Computed values

r²SCAN+rVV10 run on glassy TiO₂, reaction Ti-O + HCl → Ti-Cl + H-O of one molecule with one Ti-O bond, in the product state for one representative 2.02 Å Ti–O bond, attacked Ti initially coordinated by 6 O, leaving O by 3 Ti at 101° and 138° to that bond (remark: a learned potential made the glass; other bonds change too; the molecule splits at another bond first; the attacked bond doesn't fully break) finished: separation between the Ti under attack and the departing O = 2.06 Å, internuclear distance r between the attacked titanium and the chlorine of the attacking molecule = 2.43 Å, interatomic distance between the reacting molecule's Cl and the migrating H = 3.67 Å, interatomic distance between the departing O and the migrating H = 1.00 Å